Simulation summary

Bi2Sb2STe5 (P2/m, No. 10) by r2SCAN+rVV10 => calculated band gap 0.28 eV
La4Y4Bi3Sb (I4mm, No. 107) by optB88-vdW => electronic density of states near the Fermi level (within about 0.4 eV) 1.040 states/eV per atom